| crystal | space group | system | theory | remark | result |
|---|---|---|---|---|---|
| PtSi | - | (010)-oriented slab, about 7 Å thick | DFT (LDA) | - | vacuum work function 5.04 eV |
| SbSn5 | Cm, no. 8 | - | DFT-PBE | - | minimum distance between any two atoms 3.062 Å |
| AsB6P4Sb | C222, no. 21 | - | HSE06@PBE | - | computed VBM–CBM gap 1.45 eV |
| ordered W0.5Mo0.5O3 | Pmn21, no. 31 | isolated sheet, 1 layer | DFT (r2SCAN) | doubtful: it includes the strain energy of another functional's geometry | heat of formation -2.14 eV per atom |
| AsRe2S7Sn2 | Cm, no. 8 | far pair | rev-vdW-DF2 | doubtful: it includes the strain energy of another functional's geometry | energy of the pair relative to the two isolated defects 0.249 eV |
| Si2V | P3112, no. 151 | Zn_Si defect, 1 in 18 | r2SCAN+SOC | - | density of states within about 0.4 eV of the Fermi energy 0.420 states/eV per atom |
| NiSiW | Amm2, no. 38 | - | DFT (LDA) | - | density of states within about 0.4 eV of the Fermi energy 0.592 states/eV per atom |
| Al4As2PSb | P-42m, no. 111 | - | PET-OMat-S (machine-learned potential) | - | elastic stiffness constant C44 47.37 GPa; highest Gamma-point phonon wavenumber of the calculated cell 379.4 cm⁻¹; ν (Hill average) 0.261; theoretical Vickers hardness (Hv, empirical model) 5.507 GPa; longitudinal acoustic velocity (polycrystalline average) 5.681 km/s; transverse elastic wave velocity in the polycrystal 3.231 km/s |
| wurtzite MgTe | - | Al_Mg defect, 1 in 18 | hybrid DFT (HSE06) | doubtful | net spin magnetisation per cell 1 μ_B |
| wolframite InTaO4 | P2/c | (010) surface, 11.6 Å film | PW91 | - | electron affinity 4.18 eV |
| SrFe4Sb12 | Im-3 | Ru substituting for Fe, 25% Ru | AM05 | - | net spin magnetisation per cell 1.88 μ_B; max. atomic spin moment ms 0.726 μ_B |
| BaO6SrZr2 | R3m, no. 160 | - | PBEsol+U | - | me* 0.52 mₑ |